Calculated properties

At the r2SCAN+rVV10 level, a gain peak (mostly the N-H stretch of hydrogen-bonded NH2 bonded to Hf and Si; the lower in wavenumber of 2 such) in the infrared difference spectrum (after less before, reacting groups only, field normal to the surface, 20 cm-1 line width) of the step N-HfCl3* + NH3 → N-HfCl2(NH2)* + HCl (earlier: HfCl4 binds at N-H and loses Cl as HCl) on β-Si3N4(0001) with NH2 and NH coverages of 6.0 and 6.0 nm⁻² (1.5 nm² cell) (remark: not checked against measurements; the product may have lower forms) shows an IR intensity gain per cell, expressed as a single line of equal peak height of 19 km/mol.
At the CCSD(T)//ωB97X-D3(BJ) level, F + SiH(CH3)3 → HF + Si(CH3)3 (abstraction, gas phase) shows a 298 K reaction enthalpy of -170.8 kJ mol⁻¹.
At the optB88-vdW//rev-vdW-DF2 level, the reaction Pt(CH3)(Cp)* → Pt(CH3)* + (Cp)* on Pt(111) (remark: the same calculation in rev-vdW-DF2 missed its lab check; an adsorbate's ring lies on the surface, and has nearly left its metal; the saddle has no imaginary mode on a rigid slab) shows an ETS − EIS, with the adsorbed reactant as initial state of 0.33 eV.
According to rev-vdW-DF2, a bilayer of H-MoSTe (S-Mo-Te from the bottom) on H-MoSTe (Te-Mo-S from the bottom) in AbA BcB stacking (sites lettered from the bottom, anions in capitals) (remark: not checked against measurements) has a valence band edge Ev relative to the vacuum above the top surface of -3.894 eV and an E_CBM − E_vac (top side) of -3.664 eV.
At the DFT (PBEsol) level, the band of the O-H stretch of OH bonded to two Hf and Mo (one mode per cell) at the reacting site before the step O-H* + O-MoO2Cl* → (O)2MoO2* + HCl (earlier: MoO2Cl2 binds at O-H and loses Cl as HCl) on hydroxylated monoclinic HfO2(001), with 7.6 bridging OH per nm² (1.1 nm² cell) (remark: such values missed their lab check in r2SCAN+rVV10) shows a vibrational frequency in the harmonic approximation of 3623 cm^-1.
At the DFT (r2SCAN) level, a Ga atom (bonded to 4 O; 3.85 Å from the defect) at an O vacancy (charge +2; the missing O was bonded to 3 Ga; nearest metals Ga at 2.1 Å, Ga at 2.2 Å, Ga at 3.0 Å, Ga at 3.1 Å and Ga at 3.3 Å) in amorphous Ga2O3 (a-Ga2O3) (remark: such values missed their lab check; a learned potential made the glass) shows a C_Q(⁷¹Ga) of -21.3 MHz and a η (EFG) of 0.23.
According to rev-vdW-DF2, the reaction Ru(CH2CHCHCH2)(PhEt)* + O* → Ru(CH2CHCHCH2)* + cyclo[C(CH2CH3)(O)CHCHCHCHCH]* on Ru(0001) (PhEt: ethylbenzene) (remark: this method missed its lab check; a bond is so stretched that an adsorbate may be little more than its pieces; the saddle is only one stage's, and another may be higher; a lower path, on which other bonds change too, may exist; the barrier may be far too high, as the path may not begin at the reactant's lowest pose; the path may not begin at the reactant's pose; DFT didn't follow the whole path) has an activation barrier from reactants adsorbed at infinite separation of 2.00 eV.
At the r2SCAN on HSE06 geometries level, Mn_{Zr} in monoclinic zirconium oxide (P21/c, No. 14) (charge -1, spin 2, about C1 symmetry, nucleus: O with 1 Mn at 1.93 Å and 2 Zr at 2.06 Å, 1.93 Å from the atom with the most spin) (remark: in a test radical the isotropic part was over 25% off the all-electron value) shows a ¹⁷O A_iso of -1.38 MHz and a ¹⁷O anisotropic HFCC A_aniso (A∥ = A_iso + 2A_aniso) of 1.94 MHz.
At the DFT (r2SCAN) level, near-interfacial O_i defect in an a-ZrO2/a-Al2O3 stack (1.5 Å into the amorphous Al2O3 from interface 1, bonded to 1 Al + 3 Zr at charge +2, bonded to 3 Al + 1 Zr at charge -2, Fermi level at the VBM of amorphous ZrO2, against O2 molecules) (remark: one site in one model; not checked against measurements) shows a defect formation energy in charge state 0 of 0.30 eV.
According to rev-vdW-DF2, Ti(C6H6) adsorbed on Si/Ti-terminated Ti5Si3(0001) (remark: the program warned about an electronic state) has an adsorption-induced work function change at a coverage of one adsorbate per 1.44 nm² of -0.54 eV and a highest-frequency harmonic mode of the adsorbate of 3090 cm^-1.
According to binary-encounter-Bethe (BEB) theory on Hartree-Fock orbitals with an ωB97M-V threshold, gaseous Pt(CO)2(NCMe) (name: (acetonitrile)dicarbonylplatinum) (remark: not checked against measurements) has a total electron ionization cross section at 70 eV of 16.2 Å², a total electron ionization cross section at 100 eV of 16.3 Å², a total electron ionization cross section at 200 eV of 13.7 Å², a total electron ionization cross section at 500 eV of 8.40 Å² and a total electron ionization cross section at 1000 eV of 5.19 Å².
At the DFT (r2SCAN) level, a Ga atom (bonded to 4 O; 3.37 Å from the defect) at an O vacancy holding one H (charge -1; as H on metal; the missing O was bonded to 3 In and 1 Zn; nearest metals Zn at 1.7 Å, In at 1.9 Å, In at 2.0 Å, In at 2.4 Å and Ga at 3.7 Å) in amorphous oxide with a metal composition of In:Ga:Zn = 2:1:1 (remark: such values missed their lab check; a learned potential made the glass; it may ionize in a larger cell; metals trap two of the electrons, and in HSE06 such forms are almost never as stable as charge +1) shows a C_Q(⁷¹Ga) of 20.0 MHz and a η (EFG) of 0.85.
At the TASK level, an O vacancy near the interface of HfO2/SiO2 on the Si(110) substrate (0.1 Å into the amorphous HfO2 from interface 2, the first interface of SiO2 with HfO2, at a site bonded to 2 Hf + 1 Si) (remark: one site in one model; a nearby site is lower; a lower state of another sort isn't counted; a lower structure may be missing; the same calculation in HSE06 missed its lab check) shows a Fermi energy relative to the Si VBM at which charge states +2 and +1 are equally stable of 0.16 eV.
At the RPBE on r2SCAN geometries level, Na diffusion via vacancies in zirconium boride (P6/mmm, No. 191) (on Zr's site, paired with a vacancy of Zr) (remark: the same calculation in r2SCAN missed its lab check; may not be converged with the cell's size; a lower, disordered structure isn't counted) shows an activation energy of diffusion at a fixed vacancy concentration of 5.23 eV.
According to DD-PBE0 on HSE06 geometries, Ga on Al's site next to interstitial H in alpha-Al2O3 (R-3c) (charge 0, spin 1/2, about C3 symmetry, nucleus: Al with 6 O at 1.85 to 1.98 Å, 3.67 Å from the atom with the most spin, mean of 3 alike, the higher in isotropic coupling's size of 2 such) (remark: this charge is never the stable one; the isotropic part lacks core polarization) has an a_iso(²⁷Al) of 4.42 MHz and a ²⁷Al anisotropic hyperfine constant b (A∥ = a + 2b) of 0.64 MHz.
At the LAK on r2SCAN geometries level, an In atom (bonded to 6 O at 2.10 to 2.31 Å) in amorphous oxide of In and Ga in the atomic ratio 1:5 (defect-free, quenched sample 6) (remark: such values missed their lab check, which had only other elements; a learned potential made the glass; the sign means little, as η is near 1) shows a ¹¹⁵In quadrupolar coupling constant C_Q of -154 MHz.
According to HSE06 on r2SCAN geometries, an H atom (of a hydroxyl; nearest O at 1.020 and 1.59 Å; its O has In at 2.26 Å (which has 5 O), In at 2.26 Å (6 O), In at 2.30 Å (5 O)) at interstitial H (charge +1; as a hydroxyl; nearest metals In at 2.6 Å, In at 2.6 Å, In at 2.6 Å, In at 2.8 Å and Zn at 2.8 Å) in amorphous oxide of In and Zn in the atomic ratio 5:1 (remark: such values missed their lab check, which had only other elements; a learned potential made the glass; includes a lasting rearrangement of the glass) has a ²H quadrupolar coupling constant (C_Q) of 0.149 MHz and a η (EFG) of 0.06.
At the HSE06 on r2SCAN geometries level, Cl_S-doped cubic ZnS (F-43m) at 6.25% S-site occupancy (1.6×10^21 cm^-3) (periodic array of neutral dopants, at the undoped r2SCAN lattice, no spin-orbit coupling) (remark: this method missed its lab check) shows a calculated ΔEg (undoped host, same electron density, jellium background) of -0.174 eV.
At the DFT-LDA level, a bilayer of SnSSe (S-Sn-Se from the bottom) on SnSSe (Se-Sn-S from the bottom) midway between AcB CaB and AcB AbC stacking (sites lettered from the bottom, anions in capitals) (remark: not checked against measurements) shows an energy relative to AcB CaB stacking of 26.77 meV per unit cell and an interlayer spacing d (between the facing atomic planes) of 2.864 angstrom.
At the r2SCAN+rVV10//rev-vdW-DF2 level, the reaction Hf(CH3O)(MeCp)2(CH3)(NH)* → Hf(CH3O)(MeCp)2(NH)* + CH3* on Hf/N-terminated HfN(100) (remark: the same calculation in rev-vdW-DF2 missed its lab check) shows an ETS − EIS, with the adsorbed reactant as initial state of 0.40 eV.
According to DFT (r2SCAN), an extra Ir atom in H-free amorphous silicon oxycarbide with 9% C (charge +2, Fermi level at mid-gap, mean over cells' lowest sites) (remark: not checked against measurements; the glass is a bond-switching model) has an E_sol (ref. bulk Ir) of 5.89 eV and a solution energy referenced to the isolated Ir atom of -1.22 eV.
At the RPBE//r2SCAN+rVV10 level, the reaction O-H* + O-Zn(OH)* → (O)2Zn* + H2O (condensation; following O-H* + ZnMe2 → O-ZnMe* + CH4 and then O-ZnMe* + H2O → O-Zn(OH)* + CH4; the grafted Zn is bonded to one O and one OH of the surface) on hydroxylated wurtzite ZnO(0001), with 5.6 bridging OH per nm² (1.08 nm² cell) (remark: not checked against measurements; may be largely strain; the polar slab has an unscreened field) shows a reaction energy to the separated products of 1.54 eV, a ΔE(ads. products), pre-desorption reaction energy of 0.97 eV and a desorption energy E_des (gaseous product) of 0.57 eV.
At the RPBE level, Pd_6 cluster on the clean distorted cubic TaN(100) surface (lowest form found, unreacted with the surface) (remark: the same calculation in r2SCAN+rVV10 missed its lab check; rests on an intact structure that is metastable against reacting with the surface; a soft, vacancy-free slab, unlike the real crystal) shows an Eb/n relative to isolated adatoms (positive = attractive) of 0.54 eV, a ΔE for detaching one adatom to infinite separation on the surface of 0.73 eV, a binding energy per atom relative to free atoms (positive = bound) of 2.94 eV, an energy required to break up into separate 4- and 2-atom clusters on the surface of 1.61 eV and an energy required to break up into separate 3- and 3-atom clusters on the surface of 1.78 eV.
According to DFT (r2SCAN), platinum dialuminide (Fm-3m, No. 225) (fluorite-type structure, under a constant hydrostatic pressure of 4 GPa, in shear on (001) along [110], other stresses relaxed, stress and strain counted from the hydrostatic state) (remark: past the first instability in r2SCAN) has a true stress in shear at 31.5% strain of 10.7 GPa and a true stress in shear at 35% strain of 12.3 GPa.